crystal	space group	method	remark	a [Å]	b lattice parameter [Å]	length of lattice vector c [Å]	angle between the b and c axes [°]	unit cell parameter beta [°]	unit cell angle ∠(a, b) [°]
KSbSe2	P-1	HSE06	it relaxed far from the starting structure	6.664	6.599	12.444	90.30	96.90	90.54